Computed values

## cubic Y3ScS4 (Pm-3m)
DFT-r2SCAN results
volume: 20.3 Å³/atom

## orthorhombic Ba3SiBr2 (Immm)
Hartree-Fock results
remark: doubtful
calculated energy band gap: 4.48 eV

## monoclinic TaNbI6Br2 (C2), +1.5% uniaxial deformation along [010], cell otherwise fixed
rVV10 results
strain energy: 1.559 meV/atom
uniaxial normal stress (compression negative): 0.942 GPa

## Sn2CdO2I2 (C2/m)
r2SCAN+rVV10 results
E_form: -1.17 eV atom⁻¹

## orthorhombic Co4PdFe (Pmm2)
LAK results
calculated energy band gap: 0.00 eV

## monoclinic CuHgAlSe3 (Cm)
SevenNet-l3i5 (machine-learned potential) results
compression modulus: 54 GPa

## hexagonal SrPdSb (P63/mmc)
DFT-HSE06 results
volume: 27.5 Å³/atom

## tetragonal C2HgN2 (I-42d), under 6 GPa
mBJ results
calculated energy band gap: 5.21 eV